DFT results

- rhombohedral Ca₄P₂HBr [R3̄m, No. 166]: PBEsol hole mass (harmonic mean over directions) 0.822 m_e, shear modulus (Hill average) 20.76 GPa, Young's modulus (Hill average) 51.76 GPa, elastic constant C11 76.11 GPa, elastic constant C12 28.81 GPa